{"compound": "beta-Ga2O3", "system": "nickel dopant on a gallium site, octahedral Ga site, charge -1, 2 unpaired electrons, no free-carrier scattering, 1e20 defects/cm³", "method": "r²SCAN + T-matrix and Boltzmann transport", "remark": "this method missed its lab check on dopants that give free carriers; the defect's scattering is probably a little low; leaves out scattering by the defect's spin or reorientation; the longest shear waves are probably too slow", "mean phonon-defect scattering rate from the force-constant change alone (1 THz) [ns⁻¹]": 0.048}
{"compound": "zinc-blende InP", "space_group": "F-43m", "system": "silicon dopant on an indium site, [defect] = 1×10²⁰ cm⁻³, q = +1, ignoring scattering from mobile carriers", "method": "HSE06 (partly with r²SCAN force constants) + T-matrix and Boltzmann transport", "remark": "the same calculation in r2SCAN missed its lab check on dopants that give free carriers; the defect's scattering is probably a little low", "mean phonon-defect scattering rate from the force-constant change alone (0.5 THz) [ns⁻¹]": 0.012, "mean phonon-defect scattering rate from the force-constant change alone (1 THz) [ns⁻¹]": 0.27, "mean phonon-defect scattering rate from the force-constant change alone (1.5 THz) [ns⁻¹]": 3.5, "mean phonon-defect scattering rate from the force-constant change alone (2 THz) [ns⁻¹]": 20, "mean phonon-defect scattering rate from the force-constant change alone (3 THz) [ns⁻¹]": 60}
{"compound": "monoclinic HfO2", "space_group": "P2_1/c", "system": "tin dopant on a hafnium site, [defect] = 1×10²⁰ cm⁻³, q = -2, ignoring scattering from mobile carriers", "method": "HSE06 (partly with r²SCAN force constants) + T-matrix and Boltzmann transport", "remark": "the same calculation in r2SCAN missed its lab check on dopants that give free carriers; the defect's scattering is probably a little low; the host's anharmonic force constants fit less well than usual", "mean phonon-defect scattering rate from the force-constant change alone (1.5 THz) [ns⁻¹]": 6.1, "mean phonon-defect scattering rate from the force-constant change alone (2 THz) [ns⁻¹]": 27, "mean phonon-defect scattering rate from the force-constant change alone (3 THz) [ns⁻¹]": 84, "mean phonon-defect scattering rate from the force-constant change alone (4 THz) [ns⁻¹]": 76, "mean phonon-defect scattering rate from the force-constant change alone (6 THz) [ns⁻¹]": 95, "mean phonon-defect scattering rate from the force-constant change alone (8 THz) [ns⁻¹]": 130}
{"compound": "beta-SiC", "system": "vanadium dopant on a silicon site, [defect] = 1×10²⁰ cm⁻³, q = +1, ignoring scattering from mobile carriers", "method": "r²SCAN + T-matrix and Boltzmann transport", "remark": "this method missed its lab check on dopants that give free carriers; the defect's scattering is probably a little low", "mean phonon-defect scattering rate from the force-constant change alone (2 THz) [ns⁻¹]": 0.10, "mean phonon-defect scattering rate from the force-constant change alone (3 THz) [ns⁻¹]": 0.53, "mean phonon-defect scattering rate from the force-constant change alone (4 THz) [ns⁻¹]": 1.7, "mean phonon-defect scattering rate from the force-constant change alone (6 THz) [ns⁻¹]": 7.8, "mean phonon-defect scattering rate from the force-constant change alone (8 THz) [ns⁻¹]": 27, "mean phonon-defect scattering rate from the force-constant change alone (12 THz) [ns⁻¹]": 32}